Simulation summary

Formula, Space group, System, Functional, Result
ordered CdSn0.5Si0.5As2, #121, +2.4% uniaxial strain along [100], MACE-MPA-0 (machine-learned potential), softest optical mode frequency at q = 0 (negative if unstable) 44.32 cm⁻¹
Ta4C, I41/amd, -, DFT-PBEsol, softest optical mode frequency at q = 0 (negative if unstable) 29.42 cm⁻¹
ordered AlAs0.4Sb0.6, #166, -, r2SCAN-L, mean atomic volume 21.3 Å^3/atom
W3Rh intermetallic, #223, -, r2SCAN+SOC, mean atomic volume 15.4 Å^3/atom
Y2C, P-3m1, -, LDA+SOC, "near-Fermi-level density of states (DOS, window half-width ≈ 0.2 eV) 1.041 states/eV per atom; mean Fermi velocity ⟨vF⟩ 2.211 10⁵ m/s"
Pd3Au, I4/mmm, -, DFT-HSE06, "near-Fermi-level density of states (DOS, window half-width ≈ 0.2 eV) 0.913 states/eV per atom; mean Fermi velocity ⟨vF⟩ 4.024 10⁵ m/s"
Lu4N2S2Se, #12, -, DFT-r2SCAN, hole eff. mass (directional harmonic avg.) 0.564 mₑ
KNa2PO3S, Cm, -, DFT-PBEsol, "softest optical mode frequency at q = 0 (negative if unstable) 76.56 cm⁻¹; orientationally averaged electronic relative permittivity εr,∞ 2.810; directionally averaged long-wavelength refractive index 1.676"